Computed values

compound  symmetry  case  theory  harmonic wavenumber (64-site cell, one k-point) [cm-1]
diamond cubic elemental silicon  Fd-3m  substitutional B atom neighboring the vacancy, charge 0, Cs symmetry, local vibrational mode: the 2nd highest of 2  RPBE at r2SCAN's lattice  684